Calculated properties

r2SCAN shifted to the HSE06 gap predicts that double perovskite Ba2YSbO6 has a refractive index at long wavelengths of 1.93, an electronic permittivity of 3.72, a refractive index at 589 nm of 1.96, a Abbe number of 46, an onset of direct absorption at 1 per μm of 6.29 eV and a theoretical onset above band gap of 0.56 eV.

HSE06 gives tetragonal Hf2FePtSb2 [#122] a theoretical least direct gap of 1.73 eV, a theoretical band gap with spin-orbit coupling of 1.65 eV and a theoretical least direct gap with spin-orbit coupling of 1.69 eV.

r2SCAN+rVV10 gives Sr5Bi2OS [P4/mmm] a mean electron effective mass of 0.29 electron masses.

r2SCAN+U gives triclinic Co2F5 [#2] an electrons per atom (filled shells, Co 3d) of 6.9, a band centre from the valence band top (filled shells, Co 3d) of -3.77 eV, an electrons per atom (filled shells, F 2p) of 5.7 and a band centre from the valence band top (filled shells, F 2p) of -3.90 eV.

r²SCAN gives monoclinic La3Co2Zn2 [#12] an elastic constant (C44) of 25.5 GPa, an elastic constant (C55) of 18.8 GPa, an elastic constant (C66) of 7.8 GPa, an elastic constant (C15) of 5.1 GPa, an elastic constant (C25) of 4.4 GPa and an elastic constant (C35) of 8.2 GPa.

r²SCAN gives RbVWO6 [P312] a hole mass (in the ab plane) of 1.6 m_e and a hole mass (along c) of 1.8 m_e.

r²SCAN predicts that monoclinic GdP7 [#14] has an energy above hull of 33 meV/atom, a cohesive energy of 3.91 eV/atom and a density of 4.00 g/cm³.

r²SCAN gives monoclinic Pd3Pt2Ga2 [#12] an electrons per atom (filled shells, Ga 4p) of 2.1 and a band centre from the Fermi level (filled shells, Ga 4p) of -4.30 eV.